| Compound | System | Functional | Remark | Result |
|---|---|---|---|---|
| amorphous Ga-Zn oxide (Ga:Zn = 5:1) | O atom (bonded to 3 Ga; 3.53 Å from the defect) at an O vacancy with one H 4.0 Å away (charge +1; as H on metal; the missing O was bonded to 3 Ga; the metals nearest to the vacant site are Ga at 1.7 Å, Ga at 2.1 Å, Ga at 2.4 Å, Ga at 3.0 Å and Ga at 3.4 Å) | HSE06 on r2SCAN geometries | such values missed their lab check; a learned potential made the glass; includes a lasting rearrangement of the glass | ¹⁷O quadrupolar coupling constant C_Q 6.08 MHz |
| amorphous In-Ga-O with In:Ga = 2:1 | O atom (bonded to 2 In and 1 Ga at 1.87 to 2.12 Å), sample 3, generated by quenching, no defect introduced | LAK on r2SCAN geometries | such values missed their lab check; a learned potential made the glass | ¹⁷O quadrupolar coupling constant C_Q 4.50 MHz |
| amorphous Ga-Zn-O with Ga:Zn = 2:1 | O atom (neighbours Ga at 1.80 Å (which has 4 O), Ga at 1.85 Å (3 O), Zn at 1.92 Å (4 O); 2.8 Å from the defect) at an O vacancy holding one H (charge -1; as H on metal; the missing O was bonded to 3 Ga; nearest metals Ga at 1.6 Å, Ga at 1.7 Å, Ga at 2.2 Å, Zn at 3.3 Å and Ga at 3.5 Å) | LAK on r2SCAN geometries | such values missed their lab check; a learned potential made the glass; metals trap two of the electrons | ¹⁷O quadrupolar coupling constant C_Q 3.70 MHz; asymmetry parameter η of the electric field gradient tensor 0.40 |
| amorphous Ga-Zn oxide (Ga:Zn = 1:1) | O atom (bonded to 2 Ga and 1 Zn; 3.62 Å from the defect) at interstitial H (charge -1; as H on metal; nearest metals Zn at 1.6 Å, Zn at 1.8 Å, Ga at 3.1 Å, Ga at 3.2 Å and Zn at 3.3 Å) | HSE06 on r2SCAN geometries | such values missed their lab check; a learned potential made the glass; usually not the lowest form at this charge | ¹⁷O quadrupolar coupling constant C_Q 5.35 MHz |
| non-crystalline In–Ga–Zn oxide with [In]:[Ga]:[Zn] = 1:4:1 | O atom (bonded to 2 In and 2 Ga; 3.84 Å from the defect) at interstitial H (charge +1; as a hydroxyl; nearest metals Ga at 2.3 Å, Zn at 2.3 Å, Ga at 2.4 Å, Ga at 2.5 Å and In at 2.8 Å) | DFT (r2SCAN) | such values missed their lab check; a learned potential made the glass | ¹⁷O quadrupolar coupling constant C_Q 2.39 MHz; asymmetry parameter η of the electric field gradient tensor 0.71 |
| amorphous In-Ga oxide (In:Ga = 1:2) | O atom (bonded to 2 In and 1 Ga at 1.85 to 2.16 Å), defect-free, quenched sample 5 | r2SCAN with semicore states | such values missed their lab check; a learned potential made the glass | ¹⁷O quadrupolar coupling constant C_Q 6.05 MHz |
| amorphous In-Ga-Zn oxide (In:Ga:Zn = 3:2:1) | O atom (bonded to 1 In, 1 Ga and 1 Zn at 1.82 to 2.03 Å), defect-free, quenched sample 8 | r2SCAN with semicore states | such values missed their lab check; a learned potential made the glass | ¹⁷O quadrupolar coupling constant C_Q 4.20 MHz |
| amorphous In-Ga-O with In:Ga = 1:5 | O atom (bonded to 1 In and 2 Ga at 1.91 to 2.06 Å), sample 5, generated by quenching, no defect introduced | r2SCAN with semicore states | such values missed their lab check; a learned potential made the glass | ¹⁷O quadrupolar coupling constant C_Q 4.94 MHz |